Computed values

* CuLa2Pd in Fm-3m: HSE06 B_0 61 GPa
* CaLaNi2Si4 in Amm2: optB88-vdW density of states within about 0.2 eV of the Fermi energy 0.429 states/eV per atom
* PbSe3Te2Zn4 in Cm: PBEsol+D3 (remark: doubtful: it includes the strain energy of another functional's geometry) ΔE_f -0.4 eV/atom
* Br3F4IRb4 in Amm2: PBEsol ΔE_f -1.9 eV/atom
* Al2As2In4NSb3 in Pm: mBEEF computed bandgap 0.0 eV
* Ga7P2As5 in R3m: PBEsol direction-averaged hole mass m_h (harmonic mean) 0.112 m0, G_Hill 45.83 GPa, Young's modulus (Voigt–Reuss–Hill average) 113.8 GPa, elastic constant C11 142.2 GPa, elastic constant C12 43.11 GPa
* AlBa4GaIn2O10 in Imm2: PBEsol ΔE_f -2.4 eV/atom
* CdSeTe2Zn2 in P2, +2.4% uniaxial strain along [010], other dimensions held: HSE06 (remark: without LO-TO splitting) highest Γ-point phonon frequency 193 cm^-1
* BiGaS4 in Cmmm: HISS (remark: doubtful: it relaxed to a cell whose proportions differ from the given one's by over 8%) cell volume per atom 23 Å3/atom
* Ge4NiPtY2Zn2 in C222: PBEsol ΔE_f -0.7 eV/atom
* Ga2B2P3Sb in R3m: mTASK CBM effective mass 0.22 m0
* Cu3Mo in P63/mmc: BEEF-vdW density of states within about 0.2 eV of the Fermi energy 0.854 states/eV per atom
* TaNbCuAl3 in R3m, +1% uniaxial strain along [1-100]: PBEsol (remark: without LO-TO splitting) highest Γ-point phonon frequency 537 cm^-1
* Ga5LaPd in P4/mmm: PBEsol (remark: without LO-TO splitting) highest Γ-point phonon frequency 214 cm^-1
* MnPdO4 in P-1: rVV10 maximum atom-resolved spin moment 2.507 μB
* SSb2SeTe in P21/m, +1% biaxial strain in the (010) plane: r2SCAN+D3(BJ) strain energy per atom 0.676 meV atom⁻¹, mean in-plane stress (negative in compression) 0.346 GPa
* Ta5W in P4/mmm: HSE06 softest optical mode frequency at q = 0 (negative if unstable) 33.11 cm^-1
* C5MoW4 in Amm2: HSEsol density of states within about 0.2 eV of the Fermi energy 0.108 states/eV per atom
* Ca2NiP in Amm2: HSE12s density of states within about 0.2 eV of the Fermi energy 0.518 states/eV per atom, mean Fermi velocity ⟨v_F⟩ 3.390 10⁵ m/s
* CdO4Zn3 in Amm2: PET-OMat-S+D3(BJ) (machine-learned potential) softest optical mode frequency at q = 0 (negative if unstable) 34.83 cm^-1, directionally averaged lattice thermal conductivity κ_L at 300 K 7.139 W/mK, lattice thermal conductivity (κ_xx + κ_yy + κ_zz)/3 at 300 K with one isotope per element 7.364 W/mK
* Ba2La2O2S2Se in C2/m: HSE06 (remark: doubtful) direction-averaged hole mass m_h (harmonic mean) 0.821 m0
* Pb2Sn2SeTe3 in R3m, -1% biaxial strain in the (0001) plane: HSE06 softest optical mode frequency at q = 0 (negative if unstable) 29.84 cm^-1
* InRb2S4Sc in P2/m: r2SCAN+D3(BJ)-ATM static k value 13
* NbRu2Ti in Fm-3m: LDA (remark: doubtful) density of states within about 0.2 eV of the Fermi energy 0.927 states/eV per atom